Calculated properties

HSEsol gives BiCoSe (Pmn21, #31) an elastic Debye temperature of 334.1 K.

HSE06 predicts that Zn3Pd3Mg5Y (Imm2, #44) has a volume of 17.8 Å³/atom.

SevenNet-0 (machine-learned potential) gives AlRbC2O6 (R-3, #148) a volume of 12.8 Å³/atom.

PBEsol gives Zr2N (I41/amd, #141) a resistivity times mean free path, ρλ (along c) of 22.62 10⁻¹⁶ Ω m² and an energy relative to the P42/mnm structure of 2.16 meV/atom.